First-principles data

We ran r2SCAN+U on orthorhombic TbVO3 and found that its shear modulus μ is 95 GPa and its Young's modulus is 246 GPa.

We ran DFT-HSE06 on Ca4Zr3O10 (Pbca) and found that its cell volume per atom is 13.3 Å^3/atom.

When Ti7Sn3H2 (Cmmm) is calculated with DFT-PBEsol, the total magnetic moment per atom is 0.00 μB/atom.

When Li4FeSbO6 (C2) is calculated with PBEsol+U, on the structure from r2SCAN+U, of the electrons alone, at long wavelengths, the Δn is 0.229 and the n is 2.036.

When HfTaN (P4/nmm) is calculated with Ziman's formula (on r2SCAN's electron-phonon coupling, with PBEsol's spin-orbit correction), the relative increase in electron-phonon resistivity with temperature at 300 K in r²SCAN (spin-orbit correction included, if any) is 0.392 % per K.

When AgTe5(021) surface (Cmcm) is calculated with r2SCAN+rVV10, the vacuum work function is 4.71 eV.

We ran DFT-r2SCAN on the (10-1) surface of Mn4Al11 (P-1) and found that its vacuum work function is 4.25 eV.

When Gd2MoO6 (I41/acd) is calculated with derived from displacements and Berry phases for the dielectric response (r2SCAN+U), the lowest polar transverse optical phonon frequency ω_TO is 85 cm⁻¹.

When dicesium trisulfide (Cmc21) is calculated with HSE06+D3, the theoretical band-gap energy is 2.46 eV.

When Rb2HgSnS4 (C2) is calculated with r2SCAN+rVV10, the cell volume per atom is 28.9 Å^3/atom.

We ran DFT-r2SCAN on Co2Al (P4/mmm) and found that its crystal density is 7.06 g/cm3, its signed distance to the hull of all other phases (positive above) is 40 meV per atom, its atomization energy per atom is 4.67 eV per atom and its total density of states (TDOS) at E_F is 0.54 per eV per atom.

We ran DD-RSH-CAM with spin-orbit coupling on Cu2Al2Se3S (C2) and found that its theoretical DD-RSH-CAM direct–fundamental gap difference E_g,dir − E_g is 0.00 eV.

We ran DFT-r2SCAN on Zr3Mn4Ge4 (Immm) and found that its second-highest principal plasma energy divided by the highest is 0.86, its flat-surface solar absorptance is 48 %, its T_vis (daylight, 10 nm thick film) is 26 %, its plasmonic FOM (−Re ε/Im ε) at 800 nm is 0.00, its 800 nm reflectivity is 54 % and its reflectance contrast between polarisations at 800 nm is 3 points.

We ran r2SCAN+rVV10 on Cu2MgSiTe3Se (Cm) and found that its theoretical band-gap energy is 1.02 eV.

When the (111) surface of CClF3 (Cmc21) is calculated with r2SCAN+rVV10, the E_surf is 0.09 J/m^2.

We ran r2SCAN+rVV10 on Rb2S3 (Cmc21) and found that its bulk modulus B_0 is 19 GPa.

When Mg2VO3 (P-3m1) is calculated with derived from displacements and Berry phases for the dielectric response (r2SCAN), the lowest polar transverse optical phonon frequency ω_TO is 388 cm⁻¹.

When HgPd2Te3(0001) surface (P-3m1) is calculated with r2SCAN+rVV10, the E_surf is 0.40 J/m^2.

When MnFeB (C2/m) is calculated with DFT-r2SCAN, the bulk modulus B_0 is 181 GPa.

When HgAuTeF (P21/m) is calculated with MPB, on r2SCAN with the gap of HSE06, the minimum center-to-center spacing of two waveguides at a wavelength of 1550 nm is 1175 nm.

When Ag8Se (I4/mmm) is calculated with r2SCAN+rVV10, the shear modulus μ is 26 GPa and the Young's modulus is 72 GPa.

When Ga2GeTe (I-42d) is calculated with Boltzmann equation in r2SCAN+rVV10, the Wigner coherence term as a fraction of the total lattice thermal conductivity at 300 K (r2SCAN, Boltzmann transport) is 1.45 %, the max-to-min anisotropy ratio of the phonon thermal conductivity at 300 K from r²SCAN BTE calculations is 1.16, the worst-direction phonon thermal conductivity k_ph at 300 K (Boltzmann transport, r2SCAN) is 9.56 W/(m·K), the average phonon linewidth-to-frequency ratio at 300 K from the Boltzmann transport equation with r2SCAN is 0.90 % and the average lattice thermal conductivity at 300 K from the Boltzmann transport equation with r2SCAN is 10.55 W/(m·K).

We ran DFT-r2SCAN on Pt6AuZn5(001) surface (Immm) and found that its E_surf is 1.67 J/m^2.

We ran r2SCAN+rVV10 on CuCd2GaTe4 (I-42m) and found that its phonon thermal conductivity κ_ph in the direction where it is highest, from the Boltzmann equation with r2SCAN at 300 K is 4.53 W/(m·K).

When CuCd2(PO4)2 (P-1) is calculated with r2SCAN+U, the formation enthalpy is -2.03 eV per atom.

When BiMnO3 (C2/c) is calculated with DFT-r2SCAN, the formation enthalpy is -1.68 eV per atom.

We ran DFT-r2SCAN on LaSiTe3 (P21/c) and found that its BTE-calculated LTC along the a axis at 300 K using r2SCAN is 0.80 W/(m·K), its r2SCAN lattice thermal conductivity κ_L in the b direction at 300 K from the phonon Boltzmann equation is 0.99 W/(m·K), its c-axis phonon thermal conductivity κ_ph at T = 300 K (Boltzmann transport equation, r²SCAN meta-GGA) is 0.82 W/(m·K), its phonon mean free path at 50% cumulative lattice thermal conductivity at 300 K (BTE, r2SCAN) is 20.9 nm, its Tr(κ_L)/3 of the isotopically pure material at 300 K (BTE, r2SCAN functional) is 0.85 W/(m·K) and its 4-phonon to total scattering rate ratio for heat-carrying modes (phonon BTE, r2SCAN, 300 K) is 7.7 %.

When Hf3AlC (Cmcm) is calculated with Eliashberg theory (on r2SCAN's linear response, with PBEsol's spin-orbit correction), the product λ⟨ω²⟩ of EPC constant and mean square phonon frequency in r2SCAN, with any SOC correction is 309 meV² and the ω_log is 18.1 meV.

When LaCu3Si2 (C2/m) is calculated with DFT-r2SCAN, the formation enthalpy is -0.46 eV per atom.

We ran r2SCAN+DMFT at 600 K with a fixed double counting on L21 Co2NbAl and found that its relative change in resistivity for a tenfold reduction in the assumed scattering rate is 30 % and its κ_e(600 K) from paramagnetic DMFT is 10.2 W/(m·K).

When La3HfSb5(11-20) surface (P63/mcm) is calculated with DFT-r2SCAN, the E_surf is 0.71 J/m^2.

We ran G0W0 from r2SCAN on disodium tellurate (P21/c) and found that its offset of the lowest direct bandgap above the fundamental bandgap in one-shot GW before excitonic corrections is 0.07 eV.